Compound  System  Method  Result
IrSi(011) slab with one Zn atom substituted at the Ir site 0.6 Å below its Si-terminated surface  crystal axes b, a, c in order of increasing length  rev-vdW-DF2  vertical position of Zn above the clean surface's outermost atoms -0.14 Å; Zn off-centering distance 0.48 Å; d_min(Zn–Si) 2.50 Å; d_min(Zn–Ir) 2.64 Å; q_Bader(Zn) 0.35 e; max. host atom displacement 0.35 Å
Zn substituting for one Si atom at a depth of 4.2 Å in Si-terminated TaSi2(10-12)  -  rev-vdW-DF2  vertical position of Zn above the clean surface's outermost atoms -4.11 Å; Zn off-centering distance 0.07 Å; d_min(Zn–Si) 2.54 Å; d_min(Zn–Ta) 2.67 Å; q_Bader(Zn) -0.14 e; max. host atom displacement 0.13 Å
single zinc solute atom on a substitutional site 2.2 Å below the (110) surface of tungsten  -  rev-vdW-DF2  vertical position of Zn above the clean surface's outermost atoms -2.19 Å; Zn off-centering distance 0.02 Å; d_min(Zn–W) 2.76 Å; q_Bader(Zn) 0.02 e; max. host atom displacement 0.08 Å
substitutional Zn at a top-layer Al site of the Al/Co-terminated CoAl(110) surface  -  rev-vdW-DF2  vertical position of Zn above the clean surface's outermost atoms 0.07 Å; Zn off-centering distance 0.07 Å; d_min(Zn–Co) 2.49 Å; d_min(Zn–Al) 2.82 Å; q_Bader(Zn) 0.06 e; max. host atom displacement 0.02 Å
Zn substituting for one Si atom at a depth of 5.1 Å in Si-terminated PtSi(011)  crystal axes b, a, c in order of increasing length  rev-vdW-DF2  vertical position of Zn above the clean surface's outermost atoms -5.10 Å; Zn off-centering distance 0.06 Å; d_min(Zn–Pt) 2.55 Å; d_min(Zn–Si) 2.86 Å; q_Bader(Zn) 0.50 e; max. host atom displacement 0.14 Å
Zn_Si in MoSi2(112) (tetragonal phase, Si termination, depth 2.5 Å)  -  rev-vdW-DF2  vertical position of Zn above the clean surface's outermost atoms -2.48 Å; Zn off-centering distance 0.03 Å; d_min(Zn–Si) 2.41 Å; d_min(Zn–Mo) 2.61 Å; q_Bader(Zn) 0.04 e; max. host atom displacement 0.18 Å
Zn in place of one Sc atom 2.6 Å below the Al/Sc-terminated Al3Sc(111) surface  -  rev-vdW-DF2  vertical position of Zn above the clean surface's outermost atoms -2.30 Å; Zn off-centering distance 0.29 Å; d_min(Zn–Al) 2.82 Å; q_Bader(Zn) -0.37 e; max. host atom displacement 0.07 Å
substitutional Zn at the Si site 2.6 Å below the Si-terminated (011) surface of MnP-type RhSi  crystal axes b, a, c in order of increasing length  rev-vdW-DF2  vertical position of Zn above the clean surface's outermost atoms -2.47 Å; Zn off-centering distance 0.11 Å; d_min(Zn–Rh) 2.51 Å; d_min(Zn–Si) 2.68 Å; q_Bader(Zn) 0.39 e; max. host atom displacement 0.26 Å
NiSi2(111) slab with one Zn atom substituted at the Ni site 0.7 Å below its Si-terminated surface  off-site relaxation of Zn  rev-vdW-DF2  vertical position of Zn above the clean surface's outermost atoms 0.95 Å; Zn off-centering distance 1.67 Å; d_min(Zn–Si) 2.44 Å; q_Bader(Zn) 0.20 e; max. host atom displacement 0.13 Å
single zinc solute atom on a substitutional site 4.4 Å below the (110) surface of molybdenum  -  rev-vdW-DF2  vertical position of Zn above the clean surface's outermost atoms -4.40 Å; Zn off-centering distance 0.03 Å; d_min(Zn–Mo) 2.74 Å; q_Bader(Zn) -0.13 e; max. host atom displacement 0.06 Å
single zinc solute atom on a substitutional site 4.6 Å below the (110) surface of niobium  -  rev-vdW-DF2  vertical position of Zn above the clean surface's outermost atoms -4.57 Å; Zn off-centering distance 0.01 Å; d_min(Zn–Nb) 2.84 Å; q_Bader(Zn) -0.59 e; max. host atom displacement 0.06 Å
Zn substituting for one Ir atom at a depth of 4.4 Å in Al/Ir-terminated IrAl(110)  -  rev-vdW-DF2  vertical position of Zn above the clean surface's outermost atoms -4.34 Å; Zn off-centering distance 0.09 Å; d_min(Zn–Al) 2.63 Å; d_min(Zn–Ir) 2.90 Å; q_Bader(Zn) -0.18 e; max. host atom displacement 0.07 Å
Zn in place of one Al atom 5.4 Å below the Al-terminated Al3Ti(110) surface  -  rev-vdW-DF2  vertical position of Zn above the clean surface's outermost atoms -5.37 Å; Zn off-centering distance 0.01 Å; d_min(Zn–Al) 2.68 Å; d_min(Zn–Ti) 2.87 Å; q_Bader(Zn) -0.84 e; max. host atom displacement 0.04 Å
NbSi2(10-12) slab with one Zn atom substituted at the Nb site 3.3 Å below its Si-terminated surface  -  rev-vdW-DF2  vertical position of Zn above the clean surface's outermost atoms -3.40 Å; Zn off-centering distance 0.13 Å; d_min(Zn–Si) 2.53 Å; q_Bader(Zn) 0.19 e; max. host atom displacement 0.21 Å
single zinc solute atom on a substitutional site 2.2 Å below the (111) surface of iridium  -  rev-vdW-DF2  vertical position of Zn above the clean surface's outermost atoms -2.22 Å; Zn off-centering distance 0.04 Å; d_min(Zn–Ir) 2.69 Å; q_Bader(Zn) 0.64 e; max. host atom displacement 0.03 Å